According to r²SCAN, with HSE06's ε∞, Mo$_4$GaSe$_4$S$_4$ [F$\bar{4}$3m] has a highest phonon frequency at Γ with the non-analytical term correction of 455 cm-1 and a refractive index for light polarised along the slowest principal axis of 3.14. According to AMSET without the carriers' screening of phonons (r²SCAN's bands fitted to HSE06's, with spin-orbit coupling), Sn$_2$Sr$_6$NH [Fm$\bar{3}$m] (temperature: 600, bands: hse06, carriers: holes, doping: 19) has a Seebeck coefficient calculated with AMSET at 600 K and a hole concentration of 10¹⁹ cm⁻³ of 292 μV K⁻¹, an AMSET-calculated p-type power factor maximized over carrier concentration at 600 K of 14.8 μW/(cm K²), a (S²σ)_max for hole doping along the highest-PF axis (AMSET, T = 600 K) of 14.8 μW/(cm K²), a thermoelectric power factor (PF) anisotropy ratio, best/worst axis, with hole doping optimized for the best axis (AMSET, T = 600 K) of 1.0 and a dimensionless figure of merit at 600 K, optimized over hole concentration, for an assumed phonon thermal conductivity of 0.56.